ωB97M-V//ωB97X-D3(BJ) run on the gas-phase dissociation AsO2I⁻ → AsOI + O⁻ (remark: not checked against measurements) finished: fragmentation energy at 0 K = 4.50 eV
HSE06 run on La on Mo's site in a stack of amorphous Al2O3 between Mo(110) electrodes, 0.8 Å from the outermost atomic plane of the electrode at interface 1, coordinated by 3 Al and 10 Mo, 8.9×10¹³ cm⁻² (remark: one site in one model; includes a wider rearrangement of the stack; a hybrid's energy for a metal is a doubtful reference; not checked against measurements) finished: formation energy at the electrode's Fermi level (against double hcp La and bcc Mo) = 0.56 eV
PBEsol ΔSCF on r2SCAN+rVV10 geometries run on clean (111) surface of rhodium, O atom (bonded to C, and to 2 Rh of the surface) of intact adsorbed HCHO, surface coverage 1.01 nm⁻² (remark: not checked against measurements) finished: O 1s BE shift (after adding the work function of the surface without adsorbates, reference: O attached to C in HCHO vapor) = -3.57 eV
r2SCAN with HSE06 band edges run on wurtzite ZnO [P63mc], Si on O's site (remark: an unsure finite-size correction; such peaks were too low in GaN) finished: free-to-bound emission peak (radiative hole capture, initial q = +2) = 0.89 eV